DFT results

La2Pd2Au (P4/mbm) | r²SCAN | unscreened Drude plasma energy 3.84 eV | minimum principal-axis bare plasma energy ħω_p,min 3.74 eV | lowest plasmon excitation energy 11.01 eV | Q_LSP (−ε′/ε″) at 633 nm 0.24 | solar-weighted absorptance of an optically thick sample 44 % | visible light transmission (VLT) through a 10 nm film 38 %
Ca₃GeSi₂O₉ (P1̄) | HSE06 | calculated bandgap 6.3 eV
AgCdFeF6 (P42nm) | r2SCAN+U | number of 4d electrons per silver atom in filled states 9.9 | occupied Ag 4d band centre relative to the VBM -0.78 eV | number of 4d electrons per cadmium atom in filled states 10 | occupied Cd 4d band centre relative to the VBM -7.03 eV | number of 3d electrons per iron atom in filled states 5.5 | occupied Fe 3d band centre relative to the VBM -6.94 eV
C₈H₄Br₆ (C2/c) | r2SCAN+rVV10 | ΔE_f 0.1 eV atom⁻¹